When He trapped at a vacancy of Si in VSi2 (space group P6222) (He next to 7 Si and 5 V, including the vacancy's formation, He taken from He gas, removed Si referred to the pure element) is calculated with r2SCAN (remark: not checked against measurements), the solution energy without ZPE correction is 4.23 eV and the solution energy E_sol including zero-point energy is 4.31 eV. When a substitutional Zn atom (Zn_Os) in Os (space group P6_3/mmc) is calculated with r2SCAN (remark: not checked against measurements), the Zn defect formation energy (reference: elemental bulk Zn) is 1.16 eV. We ran RPBE on r2SCAN geometries on a Ga substitutional on Mo (Ga_Mo) in Mo2C (space group Pbcn) (chemical-potential range limited by precipitation of the pure elements or by vacancies forming spontaneously, without other compounds as competing phases) (remark: not checked against measurements) and found that its solution energy of Ga under Mo-rich conditions, relative to bulk Ga is 1.80 eV and its solution energy of Ga under C-rich conditions, relative to bulk Ga is 1.53 eV. We ran optB86b-vdW on r2SCAN geometries on an interstitial Zn atom (Zn_i) in MoN (space group Pnma) (remark: not checked against measurements; the perfect host can distort, which makes this less sure) and found that its Zn defect formation energy (reference: elemental bulk Zn) is 7.22 eV. We ran r2SCAN on an excess Ru atom in non-crystalline Sc2O3 (q = -1, EF = Eg/2 above the VBM, average of the lowest-energy sites of all cells) (remark: not checked against measurements; a learned potential made the glass) and found that its formation energy in the Ru-rich limit (bulk Ru reference) is 4.66 eV and its E_sol vs. isolated Ru atom is -1.62 eV. We ran PBEsol on r2SCAN geometries on a Mn substitutional on B (Mn_B) in NbB2 (space group P6/mmm) (remark: not checked against measurements) and found that its defect formation energy of dissolved Mn, chemical potentials fixed by bulk Mn and bulk B is 1.86 eV. We ran PBEsol on r2SCAN geometries on an Y substitutional on Mo (Y_Mo) in Mo3Si (space group Pm-3n) (remark: not checked against measurements) and found that its defect formation energy of dissolved Y, chemical potentials fixed by bulk Y and bulk Mo is 1.59 eV. When one He atom in amorphous CaMgSi2O6 (at one cell's lowest site, centred 2.6 Å from the nearest atom of the undisturbed glass, closest contact He to O 2.63 Å) is calculated with r2SCAN on r2SCAN+rVV10 geometries (remark: not checked against measurements; a learned potential made the glass), the incorporation energy relative to the isolated gas species (negative if bound) is 0.15 eV. We ran DD-PBE0 on r2SCAN geometries on an excess Mo atom in non-crystalline MgAl2O4 (q = +4, EF = Eg/2 above the VBM, average of the lowest-energy sites of all cells) (remark: not checked against measurements; a learned potential made the glass) and found that its E_sol vs. isolated Mo atom is -3.39 eV. When one Kr atom in amorphous Zr2Al2O7 (at one cell's lowest site, centred 2.19 Å from the nearest atom of the undisturbed glass, closest contact Kr to O 2.61 Å) is calculated with r2SCAN on r2SCAN+rVV10 geometries (remark: not checked against measurements; a learned potential made the glass; bonds of the glass change), the incorporation energy relative to the isolated gas species (negative if bound) is 2.34 eV. We ran r2SCAN+rVV10 on rescaled r2SCAN geometries on the bound I–vacancy pair, with the vacancy on the Ir site, in IrO2 (space group P4_2/mnm) (I adjacent to 6 O, relative to the defect-free crystal and gas-phase I2, pure Ir as reservoir for the removed Ir) (remark: not checked against measurements) and found that its solution energy without ZPE correction is 3.72 eV and its ZPE-corrected solution energy (ZPE from r2SCAN) is 3.75 eV. When a Pt substitutional on Nb (Pt_Nb) in Nb4N3 (space group I4/mmm) (most favorable crystallographically distinct site) is calculated with optB86b-vdW on r2SCAN geometries (remark: not checked against measurements), the defect formation energy of dissolved Pt, chemical potentials fixed by bulk Pt and bulk Nb is 3.03 eV. When a Zr substitutional on Ti (Zr_Ti) in Ti2N (space group P4_2/mnm) is calculated with optB86b-vdW on r2SCAN geometries (remark: not checked against measurements), the defect formation energy of dissolved Zr, chemical potentials fixed by bulk Zr and bulk Ti is 0.55 eV. When interstitial C in Ru2Al3 (space group I4/mmm) (most stable site, C next to 2 Al and 4 Ru, C taken from CH4 with release of H2) is calculated with r2SCAN (remark: not checked against measurements), the solution energy without ZPE correction is 3.10 eV and the solution energy E_sol including zero-point energy is 2.55 eV. We ran optB86b-vdW on r2SCAN geometries on a Rh substitutional on N (Rh_N) in TiN (space group Fm-3m) (remark: not checked against measurements) and found that its heat of solution of rhodium (references: bulk Rh, N2) is 6.87 eV. When an interstitial Pd atom (Pd_i) in MoP (space group P-6m2) is calculated with r2SCAN (remark: not checked against measurements), the Pd defect formation energy (reference: elemental bulk Pd) is 5.12 eV.